First-principles data

According to HSE06-D3(BJ)//r2SCAN+rVV10, the etch step (*O)3Si(OH) + H2O(g) + H2O(g) → (*O)2Si(OH)2 + *OH + H2O(g) (H2O breaking the Si-O back bond, with a second H2O as the proton's relay) on α-cristobalite SiO2(101) with 4.9 NH2 per nm² (1.63 nm² cell) (remark: r2SCAN+rVV10 missed its lab check on barriers; a better way to the gas may need less; a lower path may exist; the surface is metastable, as it has a lower form) has an overall energy barrier (largest increase from any state to a subsequent one, including desorption) of 1.81 eV.